First-principles data

GGA-PBEsol gives CaPtPb2O6 (Cmmm) (+3% uniaxial strain along [100]) (remark: doubtful: the average over energy may be far from the value at the Fermi level itself, and can even change the other way) a DOS within ~0.2 eV of E_F of 0.298 states/eV per atom.

r²SCAN predicts that Cd3SSe2 (P3m1) has a lowest optical phonon frequency at Γ (imaginary shown as negative) of 22.16 1/cm.

PET-OMAD-S (machine-learned potential) predicts that Cu1 Hg2 S4 Sb1 (I-42m, #121) has a V/N of 24.0 Å³ per atom.

HSE predicts that B3 N4 Ti1 (Pm, #6) has a DOS within ~0.2 eV of E_F of 0.142 states/eV per atom, a VRH shear modulus G of 171.4 GPa, a Young's modulus E in the Hill approximation of 422.9 GPa, a Poisson's ratio (Hill) of 0.234, a speed of sound (longitudinal, polycrystalline) of 11.57 km s⁻¹ and a v_t (polycrystal) of 6.819 km s⁻¹.